DFT results

With HSE, we obtain for interstitial O near the interface of SiO2 on Si0.5Ge0.5(001) strained to Si (0.1 Å into the Si0.5Ge0.5 from interface 1, bonded to 2 Si at charge 0, bonded to 2 Si at charge -2) (remark: one site in one model; a metastable level; its rebonding leaves an atom further out short of a bond; this method missed its lab check) a Franck–Condon (vertical) charge transition level, -1 → -2, above the Si$_{0.5}$Ge$_{0.5}$ valence band edge of 0.72 eV, a relaxation energy after the vertical transition from charge -1 to -2 of 0.30 eV and a mass-weighted atomic displacement on charge capture or emission, ΔQ (-1/-2) of 2.9 amu^½ Å.